Computed values

SiBrI adsorbed on Mo/Si-terminated tetragonal MoSi2(110) / rev-vdW-DF2 (remark: this method missed its lab check; some starts fell apart, so it may be short-lived) / formation energy (against HBr(g), SiH4(g), HI(g) and H2(g)): -3.41 eV